Computed values

DFT-LDA run on polar o-HfO2 with 12.5% of the cations replaced by Gd and 3.12% of the O sites left vacant as compensation, stress-free, one Hf28Gd4O62 SQS, monodomain, 1 = long axis, 3 = polarization direction with fluorite as the nonpolar reference (remark: not checked against measurements) finished: elastic constant C44 = 76 GPa, elastic constant C55 = 65 GPa, elastic constant C66 = 105 GPa
optB88-vdW//r²SCAN+rVV10 run on amorphous SiO2 with 4.1 OH/nm², reaction O-[C3H9Si]* + HfCp2Cl2 → O-Hf(C5H5)2Cl* + [C3H9Si]Cl (HfCp2Cl2 = dichlorobis(cyclopentadienyl)hafnium) at a full inhibitor layer of (dimethylamino)trimethylsilane (bound by SiMe3(NMe2) + H* → SiC3H9* + C2H7N; 2.8 per nm²), less one molecule per cell,, surface cell area 1.45 nm² (remark: not checked against measurements; one patch of a glass that a learned potential made; the slab has a lower form) finished: reaction energy (from the separated reactants to the adsorbed products) = 0.69 eV, reaction energy (from the separated reactants to the separated products) = -0.24 eV